DFT results

compound	space group	case	functional	remark	result
CaInIrTi	F-43m, no. 216	-	N12	-	formation energy per atom -0.29 eV per atom
Pt3IrSi2	Cm	-	optB86b-vdW	doubtful: it includes the strain energy of another functional's geometry	formation energy per atom -0.67 eV per atom
Al<sub>3</sub>PdZr<sub>2</sub>	R-3m, no. 166	+1.5% uniaxial strain along [1-100]	HSE06	without LO-TO splitting	top zone-centre optical mode 439 cm⁻¹
NbS (niobium monosulfide)	I4<sub>1</sub>md, no. 109	-	r²SCAN	-	ρλ figure of merit for basal-plane transport 9.763 10⁻¹⁶ Ω m²; ρλ product along [001] 16.99 10⁻¹⁶ Ω m²
BaBO3	P1	-	HSE06	-	calculated band gap 5.35 eV
Br<sub>6</sub>MoNa<sub>2</sub>	R-3, no. 148	-	r²SCAN	doubtful: it includes the strain energy of another functional's geometry	formation energy per atom -1.29 eV per atom
As<sub>2</sub>Br<sub>2</sub>O<sub>6</sub>Ti	P-3, no. 147	-	rVV10	-	elastic constant C<sub>44</sub> 31.17 GPa; polycrystalline Poisson's ratio ν (Hill average) 0.251
Al<sub>2</sub>As<sub>3</sub>In<sub>2</sub>Sb	P-4m2, no. 115	-	PBEsol	-	V/N 26.8 Å³/atom
Cu<sub>2</sub>InMg<sub>3</sub>	P4/mmm, no. 123	-	r²SCAN	-	DOS near E<sub>F</sub> (about ±0.2 eV) 0.289 states/eV per atom; directionally averaged bare plasma frequency 7.888 eV; bare in-plane plasma frequency ω<sub>p</sub>,ab 8.138 eV; free-carrier plasma energy in the c direction 7.362 eV; ρ × λ (directional average) 9.737 10⁻¹⁶ Ω m²; ρλ figure of merit for basal-plane transport 9.318 10⁻¹⁶ Ω m²
Cl<sub>6</sub>InSr<sub>2</sub>Tl	R3, no. 146	-	vdW-DF-cx	-	electron effective mass 0.99 m_e
WAlO4	Cmmm	+1% biaxial strain in the (001) plane	PET-OMAD-S (machine-learned potential)	-	minimum optical phonon frequency ω<sub>min</sub> at the Γ point (imaginary modes negative) 147.8 cm⁻¹
AgCu8	I4/mmm	+0.8% biaxial strain in the (001) plane	HSEsol	-	V/N 12.2 Å³/atom